{"formula": "zinc-blende gallium monoarsenide", "sg": "F-43m, no. 216", "case": "tin substitutional on gallium paired with an oxygen substitutional on arsenic, charge +1, spin 1/2, about C3v symmetry, nucleus: As with 3 Ga at 2.46 to 2.47 Å and 1 Sn at 2.61 Å, 2.61 Å from the atom with the most spin, mean of 3 alike", "xc": "r²SCAN on HSE06 geometries", "remark": "this charge is never the stable one; the isotropic part lacks core polarization; in a test radical the isotropic part was over 25% off the all-electron value", "⁷⁵As isotropic hyperfine coupling constant a_iso [MHz]": 20.8, "b(⁷⁵As) (anisotropic hf term, A∥ = a + 2b) [MHz]": 31.0}